Calculated properties

crystal, space group, case, measured, functional, remark, result
rock-salt tin telluride, #225, +1.5% uniaxial strain along [111], -, PET-OMat-S (machine-learned potential), -, strain energy 0.692 meV/atom; uniaxial stress (tension positive) 0.448 GPa
ordered In₀.₄Ga₀.₆As, #44, +3% biaxial strain in the (001) plane, "In0.4Ga0.6As (alloy, F-43m): band gap = 0.9 eV (polycrystal, direct, n-type, extrapolated to 0 K, optical absorption)", GW (G₀W₀@HSE06), -, computed VBM–CBM gap 0.6 eV
KIn₂TiCl₆, #146, -, -, WC, -, mean density of states in a window of roughly ±0.2 eV centred on EF 0.696 states/eV per atom; spin polarization P close to the Fermi level 100 %; maximum spin magnetic moment on a single atom 0.951 μ_B
CuCd₂InSe₄, #121, -, -, PBEsol, without LO-TO splitting, highest-frequency Γ mode without LO–TO splitting 200 cm^-1
TiAl₄, #87, -, -, r2SCAN, -, c33 168.6 GPa; c44 69.38 GPa; Poisson's ratio (Hill) 0.303
Hf2Ti2Cr3N7, R3m, at 3 GPa, -, r2SCAN, doubtful, mean density of states in a window of roughly ±0.4 eV centred on EF 0.270 states/eV per atom; spin polarization P close to the Fermi level -34.89 %; maximum spin magnetic moment on a single atom 2.441 μ_B
Ti6Co5Ir, Immm, "+2% uniaxial strain along [010], other dimensions held", -, PBEsol, -, mean density of states in a window of roughly ±0.4 eV centred on EF 1.072 states/eV per atom; spin polarization P close to the Fermi level 17.74 %; maximum spin magnetic moment on a single atom 1.007 μ_B; strain energy 4.297 meV/atom; uniaxial stress (tension positive) 5.113 GPa
NiPt₂Cu₃, #47, -, -, SevenNet-l3i5 (machine-learned potential), -, lowest zone-centre optic mode frequency (negative when imaginary) 56.36 cm^-1
BaLaMnO₄, #107, -, -, PET-OMat-S (machine-learned potential), -, incompressibility 97 GPa
TaCu2, I4/mmm, -, -, MACE-MPA-0 (machine-learned potential), -, "c44 97.12 GPa; Poisson's ratio (Hill) 0.334; speed of sound (longitudinal, polycrystalline) 4.325 km/s; polycrystalline transverse sound velocity 2.159 km/s; elastic Debye temperature θD 298.8 K"
Co4CuRhAl2, Cmmm, -, -, PBEsol, -, "mean density of states in a window of roughly ±0.2 eV centred on EF 1.239 states/eV per atom; spin polarization P close to the Fermi level -39.14 %; maximum spin magnetic moment on a single atom 0.488 μ_B; E_MCA (positive: easy axis, negative: easy plane) -0.055 meV/atom; Ku -0.769 MJ/m³; element-resolved orbital moment for the most magnetic element 0.034 μ_B"
Pt2Si, I4/mmm, "+3.6% biaxial strain in the (100) plane, other dimensions held", -, r2SCAN+D3(BJ)-ATM+SOC, -, mean density of states in a window of roughly ±0.2 eV centred on EF 0.261 states/eV per atom; average vF 9.861 10⁵ m/s; strain energy 54.47 meV/atom; average in-plane stress (tensile positive) 14.36 GPa
Nb₅Ir, #65, at 8 GPa, -, r2SCAN, -, volume per atom 17 Å³/atom
SnAu₂H₈, #2, "+1.6% uniaxial strain along [100], other dimensions held", -, LDA, "doubtful: the average over energy may be far from the value at the Fermi level itself, and can even change the other way", mean density of states in a window of roughly ±0.4 eV centred on EF 0.052 states/eV per atom
Sc₈Au₆CdIn, #12, -, -, PET-OMAD-S (machine-learned potential), -, incompressibility 100 GPa
zinc aluminum selenide, #166, "+3% biaxial strain in the (0001) plane, other dimensions held", -, HSE06+D3, -, electron band mass 0.18 m₀